According to r2SCAN+rVV10, C-type Tm2Si2O7 (remark: 4f moments left out) has a total magnetic moment per atom of 0.00 μB per atom. According to r2SCAN, Zr3Ru (I-42m) has a total magnetic moment per atom of 0.00 μB per atom. According to r2SCAN, Sc4ZnGa3 (R-3m) has a total magnetic moment per atom of 0.00 μB per atom. At the PBE0 level, ilmenite-type ZnTiO3 shows a total magnetic moment per atom of 0.00 μB per atom. At the r2SCAN+rVV10 level, NiSi3P4 (I-42m) shows a total magnetic moment per atom of 0.00 μB per atom. According to HSE06, Ba2Sr2CaTi5O15 (Amm2) has a total magnetic moment per atom of 0.00 μB per atom. At the r2SCAN level, MgPtSn2 (Cmcm) shows a total magnetic moment per atom of 0.00 μB per atom. According to r2SCAN, tetragonal β-Bi2O3 has a total magnetic moment per atom of 0.00 μB per atom.